Sr₂BiNbO₆ (space group Pmm2) by GGA-PBE (remark: doubtful) → directionally averaged hole effective mass (harmonic mean) 1.131 mₑ
Ge₅SiN₈ (space group I4̄) by rev-vdW-DF2 (remark: doubtful) → directionally averaged hole effective mass (harmonic mean) 1.463 mₑ
CaSrHf₂O₆ (space group Amm2) by mBJ → directionally averaged hole effective mass (harmonic mean) 1.570 mₑ
Li4VCO6 (space group C2) by r2SCAN+rVV10 (remark: doubtful) → directionally averaged hole effective mass (harmonic mean) 8.786 mₑ
InGa4P5 (space group I-4m2) by r²SCAN → directionally averaged hole effective mass (harmonic mean) 0.235 mₑ
monoclinic hafnium oxide (space group P2₁/c), -1% [001] uniaxial strain by GGA-PBEsol (remark: doubtful) → directionally averaged hole effective mass (harmonic mean) 2.801 mₑ
In₈SnSiO₁₆ (space group P1̄), under 6 GPa pressure by GGA-PBE (remark: doubtful) → directionally averaged hole effective mass (harmonic mean) 9.181 mₑ
ScPb2TaO6 (space group Pmm2), -1% uniaxial strain along [100] by r²SCAN (remark: doubtful) → directionally averaged hole effective mass (harmonic mean) 0.554 mₑ
Rb2GeSe3 (space group C2/m) by DFT-LDA → directionally averaged hole effective mass (harmonic mean) 1.599 mₑ
YInTe₂Cl₂, sheet, in-plane strain: +2.4%, biaxial by GGA-PBE → directionally averaged hole effective mass (harmonic mean) 0.767 mₑ, strain energy per atom 5.329 meV/atom, mean normal membrane stress (tension positive) 0.678 N/m
zincblende aluminum phosphide (space group F4̄3m), (111) in-plane biaxial strain of +0.8% by GLLB-SC → directionally averaged hole effective mass (harmonic mean) 0.389 mₑ
BaSrTi2O6 (space group Pmm2), +0.8% uniaxial strain along [001] by r²SCAN (remark: doubtful) → directionally averaged hole effective mass (harmonic mean) 1.216 mₑ
Na2Cu2SeTe (space group P4mm) by r²SCAN → directionally averaged hole effective mass (harmonic mean) 0.335 mₑ
Sc₂InAlO₆ (space group P6̄m2), at the lattice parameters of Sc₂GaAlO₆ by GGA-PBEsol (remark: doubtful) → directionally averaged hole effective mass (harmonic mean) 1.346 mₑ
CdHg₂Zn₅Se₈ (space group Pm), at the lattice parameters of CdHg₂Zn₅S₈ by GGA-PBE → directionally averaged hole effective mass (harmonic mean) 0.266 mₑ
Rh2O3 (space group R-3c), +0.5% biaxial strain in the (10-10) plane by GGA-PBEsol → directionally averaged hole effective mass (harmonic mean) 2.170 mₑ, strain energy per atom 0.449 meV/atom, direction-averaged in-plane stress σip (positive for tension) 1.531 GPa
Ga₃AlO₆ (space group Cm), +2.25% [100]/[010] shear strain by PBE+D3 (remark: doubtful: the differences between the cells may be largely numerical noise or rounding) → directionally averaged hole effective mass (harmonic mean) 3.211 mₑ
Sr₂TiPbO₆ (space group I4/m) by PBE+U (remark: doubtful) → directionally averaged hole effective mass (harmonic mean) 2.575 mₑ
tantalum pentoxide (space group Pmm2), +1.5% [001]/[100] shear strain by optB88-vdW → directionally averaged hole effective mass (harmonic mean) 1.813 mₑ, strain energy per atom 0.601 meV/atom, tangential stress 1.027 GPa
SrTi₂GeO₆ (space group P4/mmm) by GGA-PBE (remark: doubtful) → directionally averaged hole effective mass (harmonic mean) 1.287 mₑ
LaSbSc₂O₆ (space group R32), under 12 GPa pressure by r²SCAN → directionally averaged hole effective mass (harmonic mean) 1.133 mₑ
lanthanum metaborate (space group C2) by LAK → directionally averaged hole effective mass (harmonic mean) 3.247 mₑ
Ag₅Ti₂F₁₃ (space group C2/m) by DFT-LDA (remark: doubtful) → directionally averaged hole effective mass (harmonic mean) 3.837 mₑ
Ga₃AlN₄ (space group Pm), +1.2% [010] uniaxial strain by vdW-DF-C09 → directionally averaged hole effective mass (harmonic mean) 0.601 mₑ
Al5GaAs4Sb2 (space group P1), +2% biaxial strain in the (100) plane, other dimensions held by GGA-PBE (remark: doubtful) → directionally averaged hole effective mass (harmonic mean) 0.146 mₑ
CsYO₂ (space group P6₃/mmc) by GGA-PBEsol → directionally averaged hole effective mass (harmonic mean) 1.047 mₑ
WMo2S4Se2 (space group P3m1), +0.75% uniaxial strain along [1-100] by rev-vdW-DF2 → directionally averaged hole effective mass (harmonic mean) 0.921 mₑ, strain energy per atom 0.605 meV/atom, uniaxial stress (tension positive) 1.465 GPa
Ga2Al4PAs5 (space group Cm) by GGA-PBEsol → directionally averaged hole effective mass (harmonic mean) 0.243 mₑ
ZnLa2O4 (space group I4/mmm), +2.25% shear strain between [110] and [001] by GGA-PBE → directionally averaged hole effective mass (harmonic mean) 0.678 mₑ
BaSr₂Hf₃O₉ (space group P3̄m1) by r²SCAN (remark: doubtful) → directionally averaged hole effective mass (harmonic mean) 1.248 mₑ
Ca3VO4 (space group Pm-3m) by GGA-PBEsol (remark: doubtful) → directionally averaged hole effective mass (harmonic mean) 3.333 mₑ
LuBiAl₂O₆ (space group P4/mmm) by r²SCAN (remark: doubtful) → directionally averaged hole effective mass (harmonic mean) 1.017 mₑ